According to r2SCAN, BAs (F-43m) with Cd on 3.12% of the B sites (1.1×10²¹ cm⁻³) (periodic array of neutral dopants, at the undoped r2SCAN lattice, no spin-orbit coupling) (remark: the same calculation in HSE06 missed its lab check) has a Drude effective mass for an equal density of holes in the rigid bands of the undoped host of 0.347 m0 and an unscreened plasma energy of the undoped host in the rigid-band approximation at the same hole concentration of 2.13 eV.
At the LAK on r²SCAN+rVV10 geometries level, 2H-MoS2 (P63/mmc) with Re on 4.17% of the Mo sites (7.7×10²⁰ cm⁻³) (bulk layered crystal, periodic array of neutral dopants, at the undoped r2SCAN+rVV10 lattice, no spin-orbit coupling) (remark: the same calculation in HSE06 missed its lab check) shows a m*_opt (undoped host, rigid bands, same electron concentration) of 0.731 m0 and an unscreened Drude plasma frequency of the pure host with equivalent rigid-band electron doping of 1.20 eV.
According to r2SCAN, bulk BP (F-43m) in which 1.56% of the boron sites are occupied by tin (impurity density 6.7×10²⁰ cm⁻³) (neutral dopants on a regular lattice, r2SCAN cell of the dopant-free crystal, SOC off) (remark: the same calculation in HSE06 missed its lab check) has a m*_opt (undoped host, rigid bands, same electron concentration) of 0.376 m0 and an unscreened Drude plasma frequency of the pure host with equivalent rigid-band electron doping of 1.57 eV.
At the LAK on r²SCAN geometries level, heavily silicon-doped BAs (F-43m, 1.1×10²¹ dopant atoms/cm³ on 3.12% of the arsenic sites) (neutral dopants on a regular lattice, r2SCAN cell of the dopant-free crystal, SOC off) (remark: the same calculation in HSE06 missed its lab check) shows a Drude effective mass for an equal density of holes in the rigid bands of the undoped host of 0.357 m0 and an unscreened plasma energy of the undoped host in the rigid-band approximation at the same hole concentration of 2.10 eV.